Calculated properties

Crystal	Space group	Functional	Mean nearest-neighbour (NN) distance of radium for a coordination number of 7 [angstrom]	Mean nearest-neighbour (NN) distance of barium for a coordination number of 7 [angstrom]
Pd2RaBa3O6	C2	r²SCAN	2.821	2.779